Computed values

thermal ALD of rhodium on Rh(211) with [RhCl(CO)2]2 as the precursor and CH3OH as the co-reactant, doses: 10 Pa for 2 s then 100 Pa for 10 s, with 5 s purges; a mean-field microkinetic model on RPBE//rev-vdW-DF2 (worse than guessing on published processes) (remark: this model missed its lab check; every site acts as a step edge in the model; the model has no sink for the precursor's carbon, so any that stays limits growth; no growth of Rh; that may be false, as this functional puts deposition too far uphill); net Rh deposition per ALD cycle at 100 °C 0.011 atoms/nm²